Crystal, Theory, Remark, Barrier from its well within the opening to the highest point of its way through [eV]
one Ar atom on free-standing monolayer 1H-WSe2 with one Se vacancy in the upper face, HSE06-D3(BJ) on r²SCAN+rVV10 geometries, "r2SCAN+rVV10 missed its lab check on the few such cases measured; bonds of the sheet break open; new bonds form within the sheet; an electronic state is unsure; partly strain, at r2SCAN+rVV10's lattice constant", 6.49